First-principles data

gaseous SiHMeCl2⁻, doublet, anion of: dichloro(methyl)silane / ωB97X-D3(BJ) (remark: the ion is at best metastable) / Hirshfeld-partitioned spin population of the methyl fragment: 0.05 / Hirshfeld spin population per Cl atom: 0.15
gaseous AlHMeCl⁺, doublet, cation of: chlorohydrido(methyl)aluminium / ωB97X-D3(BJ) / Hirshfeld-partitioned spin population of the methyl fragment: 0.72 / Hirshfeld spin population ρ_spin(Cl): 0.04
gaseous SiHMe(OEt), name: ethoxohydrido(methyl)silicon / ωB97X-D3(BJ) / Hirshfeld-partitioned spin population of the methyl fragment: 0.09 / ethoxy group spin population (Hirshfeld): 0.10